Within PBEsol, the (001) surface of rubidium cobalt fluoride (Rb₂CoF₄) (I4/mmm, No. 139) (13.7-Å-thick slab) is found to have a calculated electronic band gap of 0.00 eV.